DFT results

We ran hybrid DFT (HSE06) on an H2O impurity (one molecule, intact or as two OH) in underdense amorphous InGaZnO4 (5.53 g/cm³) (averaged over sites neighbouring voids) (remark: a learned potential made the glass; not checked against measurements, and a related check on crystals missed) and found that its energy of the dissociated state (two OH groups) relative to the molecular state is -0.36 eV.